Simulation summary

Crystal  Space group  Case  Method  Remark  Result
ZnIn2MnO6  R3  Pb substituting for In (site 1 of 2), 1 in 8  DFT (r2SCAN)  -  lattice constant a 5.287 Å; lattice constant c 13.86 Å; mean distance from the doped site to its 6 nearest neighbours 2.326 Å; change in volume per atom 0.951 %
Sc3Au2Ga4  C2/m  Ge substituting for Ga (next to 1 Au and 2 Ga), 1 in 16  BEEF-vdW  doubtful: it includes the strain energy of another functional's geometry  substitution energy 0.25 eV
Np1 Rh3  R-3m  -  DFT (LDA)  -  density of states within about 0.4 eV of the Fermi level 2.080 states/eV per atom; spin polarisation near the Fermi level 62.09 %; largest spin moment on one atom 1.958 μB
Mo7 V5  C2/m  (1 0 0)-oriented surface, 6.5 Å film  DFT (r2SCAN)  -  density of states within about 0.2 eV of the Fermi level 1.080 states/eV per atom
YTi2Ir2  -  (100) film, about 8 Å thick (on the ordered crystal's own axes), with Co for the outermost Ir  DFT (r2SCAN)  -  density of states within about 0.2 eV of the Fermi level 1.162 states/eV per atom
Rh2PdSb  I4/mmm  -  hybrid DFT (HSE06)  -  density of states within about 0.4 eV of the Fermi level 0.657 states/eV per atom
Al1 Co1 Cu1 Ni1  F-43m  (1 1 0)-oriented surface, 4.0 Å film  DFT (PBEsol)  -  mean distance to the nearest neighbour 2.418 Å; distance between the film's outermost nuclei 2.413 Å; shortest distance between two atoms 2.414 Å
Bi4 Ti1  P4/mcc  (1 0 0)-oriented surface, 13.9 Å film  PET-OMat-S (machine-learned potential)  -  surface energy 0.10 J/m2
Hf1 Nb1 O8 Ti2  Cmmm  (1 0 0)-oriented surface, 9.9 Å film  hybrid DFT (HSE06)  -  calculated band gap 0.00 eV
Ta4ZnGaC2  P-6m2  -  optB88-vdW  -  density of states within about 0.2 eV of the Fermi level 0.352 states/eV per atom
C2 P1 Sc6 Se3  P-1  neutral interstitial Sc, 36-atom cell  DFT (r2SCAN)  -  density of states within about 0.4 eV of the Fermi level 0.349 states/eV per atom
Al5 Ni2 Pt2 Rh1  P4/mmm  (1 1 0)-oriented surface, 6.2 Å film  hybrid DFT (HSE06)  -  density of states within about 0.2 eV of the Fermi level 0.300 states/eV per atom
Cr1 Mo1 N4 V2  P3m1  (11-20)-oriented surface, 6.8 Å film  DFT (PBEsol)  -  surface energy 3.03 J/m2
Fe4 Ga2 Ni1  R-3m  neutral Ga-site vacancy, 28-atom cell, from the pure elements  r2SCAN+rVV10  doubtful: it includes the strain energy of another functional's geometry  formation energy 2.47 eV
Hf3 Mg1 Pd12  P4/mmm  neutral Hf-site vacancy (site 2 of 2), 32-atom cell, from the pure elements  MACE-MPA-0 (machine-learned potential)  -  formation energy 4.50 eV
B19 TiPt  -  (1 1 0)-oriented surface, 7.1 Å film  hybrid DFT (HSE06)  -  calculated band gap 0.00 eV
Ag2 I6 Te1  R-3  -  rVV10  -  bulk modulus 22 GPa
HfZr3WC5  R3m  neutral Hf-on-Zr antisite (site 2 of 3), 30-atom cell, from the pure elements  DFT (LDA)  doubtful: it includes the strain energy of another functional's geometry  formation energy -0.19 eV
GeTe2  C2/c  (001) surface, 14.4 Å film  DFT (PBEsol)  -  surface energy 0.38 J/m2
IrRh2Pt  P4/mmm  (110) surface, 7.6 Å film  DFT (r2SCAN)  -  density of states within about 0.2 eV of the Fermi level 1.449 states/eV per atom
Ge1 Pd5 Ru1 Si2  Amm2  neutral Pd-site vacancy (site 1 of 3), 36-atom cell  DFT (PBEsol)  -  density of states within about 0.4 eV of the Fermi level 0.468 states/eV per atom
Ni3GeSi  P-6m2  (11-20) surface, 7.6 Å film  vdW-DF  doubtful: it includes the strain energy of another functional's geometry  surface energy 1.39 J/m2
Ga2 Hg1 Se2 Te2  C2  substitutional Sb impurity at the Te site, 1 in 10  PBE0  -  calculated widest gap near the Fermi level 1.373 eV; calculated gap between filled and empty levels 1.373 eV; net spin moment of the cell 1 μB; largest spin moment on one atom 0.332 μB
Au2 Mg1 Y1  P4/mmm  (1 1 0)-oriented surface, 9.6 Å film  DFT (r2SCAN)  -  calculated band gap 0.00 eV